Crystal & Symmetry & Method & n (HSE06) & Δn (HSE06) \\
\hline
CsK7Si8 & Pa-3 & HSE06, on the structure from r2SCAN+rVV10, of the electrons alone, at long wavelengths & 2.287 & 0.000 \\
GdSb17As6TeS35 & P1 & HSE06, on the structure from r2SCAN+rVV10, of the electrons alone, at long wavelengths & 3.109 & 0.714 \\